Simulation summary

## shorted FeCAP made of (111)-oriented Pca21 Hf₀.₅Zr₀.₅O₂ and Ru(0001) electrodes, 6 cation planes thick, ordered alloy, hcp Ru strained to fit the film, abrupt single-domain model, polarization counted from cubic fluorite, polarized from bottom to top, with one O vacancy in the outermost layer at the bottom interface, one per 45 Å², neutral cell, planes counted from the interface that the polarization points away from
r2SCAN+rVV10 results
remark: not checked against measurements
average cation Bader charge in cation layer 1: 2.50 e
average cation Bader charge in cation layer 2: 2.67 e
average cation Bader charge in cation layer 3: 2.67 e
average cation Bader charge in cation layer 4: 2.67 e
average cation Bader charge in cation layer 5: 2.67 e
average cation Bader charge in cation layer 6: 2.52 e

## short-circuited SrRuO₃/BaTiO₃/SrRuO₃ (001) capacitor with a tetragonal P4mm film and SrO-terminated electrodes, 17 cation planes thick, ending in TiO2, cubic perovskite SrRuO3 strained to fit the film, abrupt single-domain model, with Zr in place of all the outermost cations at its top interface, polarized away from the top interface, planes counted from the interface that the polarization points away from
r2SCAN+rVV10 results
remark: not checked against measurements
average cation Bader charge in cation layer 1: 2.62 e
average cation Bader charge in cation layer 2: 1.54 e
average cation Bader charge in cation layer 3: 2.31 e
average cation Bader charge in cation layer 4: 1.56 e
average cation Bader charge in cation layer 5: 2.30 e
average cation Bader charge in cation layer 6: 1.56 e

## metal-ferroelectric-metal stack of (111)-oriented Pca2_1 Hf₀.₅Zr₀.₅O₂ and Si-terminated CoSi₂(111) at zero bias, 6 cation planes thick, ordered alloy, fluorite-type CoSi2 strained to fit the film, abrupt single-domain model, polarization counted from cubic fluorite, planes counted from the interface that the polarization points away from
r2SCAN+rVV10 results
remark: not checked against measurements
average cation Bader charge in cation layer 1: 2.59 e
average cation Bader charge in cation layer 2: 2.67 e
average cation Bader charge in cation layer 3: 2.67 e
average cation Bader charge in cation layer 4: 2.67 e
average cation Bader charge in cation layer 5: 2.67 e
average cation Bader charge in cation layer 6: 2.54 e

## a shorted capacitor of polar (Pca21) Hf0.5Zr0.5O2 (001) between Mo(110) electrodes, 8 cation planes thick, ordered alloy, bcc Mo strained to fit the film, abrupt single-domain model, polarization counted from cubic fluorite, with Y in place of all the outermost cations and 1/2 O removed for each outermost cation at its top interface, polarized away from the top interface, planes counted from the interface that the polarization points away from
r2SCAN+rVV10 results
remark: not checked against measurements
average cation Bader charge in cation layer 1: 2.09 e
average cation Bader charge in cation layer 2: 2.66 e
average cation Bader charge in cation layer 3: 2.67 e
average cation Bader charge in cation layer 4: 2.67 e
average cation Bader charge in cation layer 5: 2.67 e
average cation Bader charge in cation layer 6: 2.67 e